First-principles data

amorphous Si3N4 with 4.3 NH2 and 4.3 NH per nm², carrying the product of Ru(chd)(CO)3 → Ru(chd)(CO)2* + CO, reaction Ru(chd)(CO)2* + H2 → Ru(chd)(CO)2(H2) (which leaves the surface), 1.16 nm² cell, gas at 10 Pa
functional: transition-state theory on r2SCAN+rVV10
remark: not checked against measurements; its edge-sharing tetrahedra may be unusually reactive; one patch of a glass that a learned potential made; the slab has a lower form
log10 of net reaction events per site per second at 150 °C, disregarding competing reactions: -4.3
log10 of net reaction events per site per second at 250 °C, disregarding competing reactions: -2.7
log10 of net reaction events per site per second at 350 °C, disregarding competing reactions: -1.5
log10 of net reaction events per site per second at 450 °C, disregarding competing reactions: -0.7

gas-phase dissociative ionization e⁻ + iPrCpH → C5H5 (SMILES [C]1=CC=CC1) + iPr⁺ + 2 e⁻, parent molecule: 1-isopropylcyclopentadiene
functional: PBE0-D3(BJ)//ωB97X-D3(BJ)
thermochemical onset at 0 K: 11.68 eV

free-standing monolayer 2H-WSe2 with W replacing Se next to a vacancy of Se in the opposite Se plane
functional: r2SCAN+rVV10
remark: not checked against measurements
formation energy when neutral (from bcc W and solid Se): 8.62 eV
neutral-state formation energy at the W-rich chemical potential limit: 7.00 eV
neutral-state formation energy at the Se-rich chemical potential limit: 10.24 eV

standard-density a-SiO2 network prepared by the bond-switch technique, one Ne atom, at one cell's lowest site, centred 3.04 Å from the nearest atom of the undisturbed glass, closest contact Ne to O 3.05 Å
functional: r2SCAN+rVV10
remark: not checked against measurements; the glass is a bond-switching model
gas insertion energy E_ins (w.r.t. the free gas, negative for binding): -0.16 eV
zero-point energy (ZPE) contribution to the energy of solution: 0.01 eV

isolated system of one neutral helium atom and one neutral rhodium atom, lowest electronic state found
functional: scalar-relativistic r2SCAN
highest occupied one-electron energy level at an internuclear separation of 0.7 Å: -4.20 eV
highest occupied one-electron energy level at an internuclear separation of 0.8 Å: -4.16 eV
highest occupied one-electron energy level at an internuclear separation of 0.9 Å: -4.10 eV
highest occupied one-electron energy level at an internuclear separation of 1 Å: -5.06 eV
highest occupied one-electron energy level at an internuclear separation of 1.1 Å: -4.85 eV
highest occupied one-electron energy level at an internuclear separation of 1.2 Å: -4.64 eV

H/Si(100)-(2×1) at one H per dimer atom, reaction HfI4 → HfI3* + I* (opening one of the surface's Si-Si bonds), 1.18 nm² cell
functional: r2SCAN+rVV10
remark: not checked against measurements
final-state energy with products adsorbed, relative to reactants at infinite separation: 1.75 eV

Mo(HN(CH3)2)(N(CH3)2)(NH) adsorbed on Mo/N-terminated β-Mo2N(001)
functional: optB88-vdW//rev-vdW-DF2
remark: the same calculation in rev-vdW-DF2 missed its lab check
E_form using solid Mo and CH4, NH3 and H2 gases as references: 1.15 eV

gaseous IrHCl2, name: dichlorohydridoiridium
functional: ωB97X-D3(BJ)
distance between Ir and H: 1.537 Å
distance from central Ir to ligand Cl: 2.183 Å
angle between two Ir–Cl bonds: 171 °
smallest Cl–Ir–H valence angle: 94 °
largest Cl–Ir–H bond angle: 95 °

the transition state in the aqueous oxidation of the Ge-H bond of Ge(GeH3)(OH)2-H (a cluster model of germanium) by H2O2, 3 further explicit waters, etchant at 1 mol/L, one-step oxidation; at this point: Ge-O forms, H-O forms, Ge-H breaks, O-O breaks and 4 H transfers
functional: B3LYP-D4/C-PCM
distance between the central Ge and the leaving H: 1.675 Å
magnitude of the imaginary wavenumber: 932 1/cm
Ge···O distance for the bond being formed: 2.917 Å
attack angle relative to the bond to the leaving group: 14 °

gaseous CHFI, name: fluoroiodomethyl radical
functional: binary-encounter-Bethe (BEB) theory on Hartree-Fock orbitals with an ωB97M-V threshold
remark: not checked against measurements
σ_max (total electron-impact ionization): 7.83 Å²
position of the maximum in the electron ionisation cross-section: 70 eV

attack of HF(aq) that breaks the Si–N bond of Si(NHSiH3)F2-NHSiH3 (a cluster representing silicon nitride), 3 further explicit waters, etchant at 1 mol/L, associative path
functional: LC-ωPBE-D3(BJ)/SMD//B3LYP-D4
remark: this method missed its lab check; no saddle was found, so a constrained structure stands in for it
Gibbs free energy of TS3 (Si-N bond cleavage) relative to the separated reactants at 25 °C: 10.1 kJ mol⁻¹

the reaction dmpd* + O* → CH3C(CH2)CC(CH2)CH3* + OH* on Ru(10-11), dmpd: 2,4-dimethylpentadienyl
functional: harmonic transition-state theory on rev-vdW-DF2
remark: this method missed its lab check on barriers
log10 of the forward rate constant in s⁻¹ at 200 °C, per site at unit coverages: -0.3
log10 of the forward rate constant in s⁻¹ at 300 °C, per site at unit coverages: 2.1
log10 of the forward rate constant in s⁻¹ at 400 °C, per site at unit coverages: 3.8
log10 of the reverse rate coefficient in s⁻¹ per surface site at 300 °C, for unit coverages of the reacting species: 2.9

polar orthorhombic Hf0.5Zr0.5O2 (space group 29) with a cation-site Ti fraction of 9.38%, stress-free, one quasi-random Zr15Hf14Ti3O64 cell, lowest unconstrained path found for polarization reversal in 32 formula units
functional: GGA-PBEsol
remark: not checked against measurements; may be too low; the saddle is unconfirmed
energy barrier for polarization reversal: 32.8 meV per formula unit

hydroxyl-terminated α-Al2O3(0001), 15.3 bridging OH per nm², reaction O-H* + SiH4 → O-SiH3* + H2 (first ligand exchange), 1.37 nm² cell
functional: r2SCAN+rVV10
ZPE contribution to the surface reaction barrier E_a, referenced to the adsorbed reactant: -0.11 eV
change in the transition-state energy on including ZPE, versus separated reactants: -0.06 eV
zero-point energy correction to the adsorption energy before reaction: 0.05 eV
change in the reaction energy on including ZPE, for separated reactants going to separated products: -0.18 eV

isolated system of one neutral copper atom and one neutral niobium atom, lowest electronic state found, head-on collision, by centre-of-mass energy
functional: scalar-relativistic r2SCAN
remark: not checked against measurements
classical turning point at 1000 eV: 0.604 Å
classical turning point at 3000 eV: 0.4256 Å

amorphous InGaZnO4 of low density (5.24 g/cm³), O atom (bonded to 1 In, 1 Ga and 1 Zn; 2.29 Å from the defect) at interstitial H (charge -1; as a hydroxyl; nearest metals Zn at 2.4 Å, In at 2.7 Å, Zn at 2.8 Å, In at 2.9 Å and In at 2.9 Å)
functional: r²SCAN
remark: such values missed their lab check; a learned potential made the glass; it may ionize in a larger cell; metals trap two of the electrons, and in HSE06 such forms are almost never as stable as charge +1
¹⁷O quadrupolar coupling constant C_Q: 5.41 MHz
EFG asymmetry parameter η: 0.08

the reaction Al(N(CH3)2)3Br* → Al(N(CH3)2)3* + Br* on Al-terminated Al3Ta(110)
functional: r2SCAN+rVV10//rev-vdW-DF2
remark: this method puts whole depositions too far uphill
Δ_rE for separately adsorbed species: -0.43 eV

Sn in place of Ti at the 180° domain wall on (100) in tetragonal BaTiO3, with a and b clamped to SrTiO3, charge 0, defect at (0.5, 0.5, 0.5) of the non-polar parent's cell, one defect per 65 Å² of wall, wall moving held flat
functional: r2SCAN+rVV10
remark: not checked against measurements; the defect partly reverses its neighbours
domain-wall step barrier through the defect, easier direction: 0.154 eV
energy barrier for the domain wall to step through the defect in the harder direction: 0.154 eV
overall migration barrier of the domain wall past the defect in the easier direction: 0.329 eV
overall DW propagation barrier across the defect site (harder direction): 0.329 eV

I41/amd TiO2 (anatase) as a freestanding (110) slab 8 cation layers thick, bare
functional: one-shot HSE06 on r2SCAN+rVV10 orbitals and geometries
remark: this method missed its lab check; the k-mesh can miss a band edge
ionisation energy from the bulk band edge (mean of both faces): 7.89 eV

polar orthorhombic HfO2 (space group 29) with a cation-site Ce fraction of 12.5%, (001) film at +2% biaxial strain, one quasi-random Hf28Ce4O64 cell, single domain, axis 1 the long one and 3 along the polarization as counted from fluorite
functional: GGA-PBEsol
remark: not checked against measurements
piezoelectric tensor element e33: -2.19 C/m2
piezoelectric tensor element e31: -2.82 C/m2
piezoelectric tensor element e32: -1.72 C/m2
piezoelectric tensor element e15: -0.50 C/m2
piezoelectric tensor element e24: 0.47 C/m2

perovskite-phase SrTiO3 with 2 lanthanum substituted for strontium and 1 strontium vacancy for every 4 formula units, lowest arrangement found, stress-free, space group Amm2, pseudocubic axes a ≤ b ≤ c
functional: GGA-PBEsol
remark: not checked against measurements; omits the quantum motion that keeps real SrTiO3 non-polar; includes local shifts around the defects
polar displacement parallel to a averaged over titanium sites: 0.000 Å
mean Ti polar displacement ⟨u_b⟩: 0.054 Å
site-averaged Ti polar displacement δ_c: 0.000 Å

a-SiCN:H with 39 at.% H (modeled as Si36N22C28H54), one NH3 molecule, at one cell's lowest site, centred 2 Å from the nearest atom of the undisturbed glass, closest contact N to H 1.90 Å
functional: PBE0-D3(BJ) on r2SCAN+rVV10 geometries
remark: not checked against measurements; the glass is a bond-switching model
gas insertion energy E_ins (w.r.t. the free gas, negative for binding): -0.60 eV

TiN (Fm-3m), free-standing 0.48 nm diameter [111] nanowire, 14 atoms per repeat, as Ti7N7
functional: r²SCAN
remark: magnetic here, unlike the bulk, perhaps spuriously; another spin state competes
density of states at the Fermi level: 0.304 states/(eV atom)

monoclinic (P21/c) HfO2 with Al on 12.5% of the cation sites and compensating vacancies on 3.12% of the O sites, with the dopants clustered on neighbouring sites, stress-free, Hf28Al4O62 cell
functional: LDA
remark: not checked against measurements
tr(ε_∞)/3: 4.77

gaseous BEtCl2, name: dichloro(ethyl)borane
functional: ωB97M-V without VV10//ωB97X-D3(BJ)
remark: not checked against measurements
mean static electronic polarizability volume α′: 9.95 Å3

Si–Si bond cleavage in the silicon cluster model Si(SiH3)F2-SiH3 by HF2⁻ in the presence of NH4⁺ in aqueous solution, 3 further explicit waters, etchant at 1 mol/L, its parts already together, an alternative to the lowest path found, associative path
functional: ωB97M-V/C-PCM//B3LYP-D4
remark: this method missed its lab check; rough, as a constrained structure stands in for a saddle
activation free energy at 25 °C (largest rise from the reactants or any earlier minimum): 76.2 kJ mol⁻¹

Ir/Ir(111), single adatom at an A-type step with alternating Ir and Cu edge atoms
functional: transition-state theory on PBEsol with r2SCAN+rVV10's prefactor
remark: the same calculation in r2SCAN+rVV10 missed its lab check on barriers; the added element's arrangement is assumed
k_hop,down per path (T = 25 °C): 1.7e-09 s⁻¹
k_hop,down per path (T = 100 °C): 3e-05 s⁻¹
k_hop,down per path (T = 250 °C): 2.1 s⁻¹
k_hop,down per path (T = 400 °C): 1000 s⁻¹

SiCl3I/HfSi(210) (Si termination, lattice parameters b < c < a)
functional: rev-vdW-DF2
remark: this method missed its lab check on binding energies; an adsorbate has partly split
harmonic free energy of adsorption at 10 Pa and 200 °C: -0.88 eV
harmonic free energy of adsorption at 10 Pa and 300 °C: -0.62 eV
harmonic free energy of adsorption at 10 Pa and 400 °C: -0.37 eV

interstitial F at the metastable form of the Σ5 (310)[001] symmetric tilt grain boundary in θ-CuAl2, one solute atom per 0.91 nm²
functional: GGA-PBEsol
remark: not checked against measurements
Rice-Wang change in work of separation per solute atom, solute at its most stable site on either fracture surface (negative if embrittling): -0.92 eV

aqueous-phase dissociation according to [Ba(HO2)(H2O)8]⁺ ⇄ H⁺ + [Ba(HO2)(OH)(H2O)5] + 2 H2O, ligand, in any protonation state: peroxide
functional: r2SCAN-D4/SMD//B3LYP-D4 with 12 explicit outer waters
remark: the same calculation in ωB97M-V/SMD missed its lab check; the method's mean absolute error on like measurements is 2.6 log units
dissociation constant (pKa, 25 °C): 16.7

H-covered silicon (001) surface with 2×1 periodicity, apart from the reaction site, containing one subsurface Sn atom just under the reaction site, reaction Ge2H6(g) → GeH3* + GeH3* (dissociative adsorption) at the two atoms of one dimer (bare Si and bare Si), 2.36 nm² cell
functional: HSE06-D3(BJ)//r2SCAN+rVV10
remark: not checked against measurements
E_ads before reaction (negative = bound): -0.73 eV
energy change on going from the separated reactants to the product: -2.82 eV

OSiO_ad → SiO_ad + O_ad on δ-Ni2Si (100) (Ni-terminated, axes b < a < c)
functional: RPBE//rev-vdW-DF2
remark: not checked against measurements
Δ_rE for separately adsorbed species: 0.45 eV